Simulation summary

Formula & Symmetry & Functional & Result \\
\hline
monoclinic Cs$_{2}$SmReN$_{4}$ & P2$_{1}$/m, no. 11 & r2SCAN meta-GGA & crystal density 6.22 g/cc; signed distance to the hull of all other phases (positive above) -57 meV per atom \\
tetragonal Hf$_{3}$NbRe$_{3}$Os & P4mm, no. 99 & r²SCAN+rVV10 & crystal density 16.95 g/cc; signed distance to the hull of all other phases (positive above) 15 meV per atom; atomisation energy per atom 7.90 eV per atom; electronic density of states at the Fermi level N(E$_{F}$) 0.54 per eV per atom \\
Li2Ba3ZrSi2O8(SO4)2 & P-3 & r2SCAN meta-GGA & crystal density 3.92 g/cc; atomisation energy per atom 5.66 eV per atom \\
L10 MnIr & - & r2SCAN meta-GGA & crystal density 15.13 g/cc; signed distance to the hull of all other phases (positive above) -132 meV per atom; atomisation energy per atom 5.63 eV per atom; electronic density of states at the Fermi level N(E$_{F}$) 0.47 per eV per atom \\
rhombohedral InF & R3m, no. 160 & optB86b-vdW & crystal density 5.18 g/cc \\
trigonal Mg$_{2}$ScS$_{3}$ & P$\bar{3}$m1, no. 164 & r²SCAN+rVV10 & crystal density 3.00 g/cc; signed distance to the hull of all other phases (positive above) 12 meV per atom; atomisation energy per atom 4.69 eV per atom; electronic density of states at the Fermi level N(E$_{F}$) 0.18 per eV per atom \\
orthorhombic Sr$_{2}$PaP$_{3}$ & Immm, no. 71 & r²SCAN+rVV10 & crystal density 5.24 g/cc; atomisation energy per atom 4.96 eV per atom \\
rhombohedral SbP & R3m, no. 160 & r²SCAN+rVV10 & crystal density 5.47 g/cc; atomisation energy per atom 3.09 eV per atom; electronic density of states at the Fermi level N(E$_{F}$) 0.076 per eV per atom \\
rhombohedral Sr$_{3}$Sn$_{4}$S$_{5}$ & R$\bar{3}$m, no. 166 & r²SCAN+rVV10 & crystal density 4.03 g/cc; signed distance to the hull of all other phases (positive above) 94 meV per atom; atomisation energy per atom 4.25 eV per atom \\
NiGeO3 & R-3 & r²SCAN+U+rVV10 & crystal density 6.23 g/cc; signed distance to the hull of all other phases (positive above) 24 meV per atom \\
Ba3Lu2Y2O9 & R3 & r2SCAN meta-GGA & crystal density 6.77 g/cc; signed distance to the hull of all other phases (positive above) 16 meV per atom; atomisation energy per atom 6.50 eV per atom \\
trigonal NaLi$_{5}$Zn$_{3}$S$_{6}$ & P31m, no. 157 & r2SCAN meta-GGA & crystal density 2.86 g/cc; signed distance to the hull of all other phases (positive above) 30 meV per atom; atomisation energy per atom 3.32 eV per atom \\
tetragonal W$_{12}$Si$_{23}$Bi$_{4}$As & P4/nmm, no. 129 & r2SCAN meta-GGA & crystal density 10.01 g/cc; signed distance to the hull of all other phases (positive above) 23 meV per atom; electronic density of states at the Fermi level N(E$_{F}$) 0.18 per eV per atom \\
Al4AsP3 & P63mc & r²SCAN+rVV10 & crystal density 2.73 g/cc; signed distance to the hull of all other phases (positive above) 8 meV per atom; atomisation energy per atom 4.28 eV per atom \\
rhombohedral MgAl$_{2}$S$_{4}$ & R$\bar{3}$m, no. 166 & r²SCAN+rVV10 & crystal density 2.39 g/cc; signed distance to the hull of all other phases (positive above) 38 meV per atom; atomisation energy per atom 4.46 eV per atom \\
tetragonal KVCl$_{6}$ & I$\bar{4}$, no. 82 & r²SCAN+rVV10 & crystal density 2.37 g/cc; signed distance to the hull of all other phases (positive above) 38 meV per atom; atomisation energy per atom 3.24 eV per atom \\
BaLaMgTaN4 & P21/c & r2SCAN meta-GGA & crystal density 6.82 g/cc; signed distance to the hull of all other phases (positive above) 25 meV per atom; atomisation energy per atom 5.69 eV per atom \\
rhombohedral Y$_{3}$Ga$_{4}$Se & R$\bar{3}$m, no. 166 & r2SCAN meta-GGA & crystal density 5.99 g/cc; signed distance to the hull of all other phases (positive above) 7 meV per atom; atomisation energy per atom 4.40 eV per atom; electronic density of states at the Fermi level N(E$_{F}$) 0.31 per eV per atom \\
orthorhombic Sr$_{2}$Bi$_{4}$Ti$_{5}$O$_{18}$ & Aea2, no. 41 & r²SCAN+rVV10 & crystal density 7.09 g/cc; signed distance to the hull of all other phases (positive above) 4 meV per atom; atomisation energy per atom 5.86 eV per atom; electronic density of states at the Fermi level N(E$_{F}$) 0.00 per eV per atom \\
monoclinic TaWO$_{5}$ & C2/c, no. 15 & r²SCAN+U & crystal density 8.67 g/cc; signed distance to the hull of all other phases (positive above) 29 meV per atom \\
rhombohedral Zr$_{2}$AsTe$_{2}$ & R$\bar{3}$m, no. 166 & r²SCAN+D4 & crystal density 6.42 g/cc; signed distance to the hull of all other phases (positive above) -16 meV per atom; electronic density of states at the Fermi level N(E$_{F}$) 0.34 per eV per atom \\
trigonal Cu$_{2}$SiC$_{2}$O$_{2}$F$_{6}$ & P$\bar{3}$, no. 147 & r²SCAN+U+rVV10 & crystal density 2.45 g/cc; signed distance to the hull of all other phases (positive above) 152 meV per atom \\
KInTe2 & P3m1 & r²SCAN+rVV10 & crystal density 4.40 g/cc; atomisation energy per atom 2.77 eV per atom; electronic density of states at the Fermi level N(E$_{F}$) 0.18 per eV per atom \\
rhombohedral Li$_{5}$Si$_{3}$ & R$\bar{3}$m, no. 166 & r2SCAN meta-GGA & crystal density 1.53 g/cc; signed distance to the hull of all other phases (positive above) 81 meV per atom; atomisation energy per atom 2.91 eV per atom; electronic density of states at the Fermi level N(E$_{F}$) 0.15 per eV per atom \\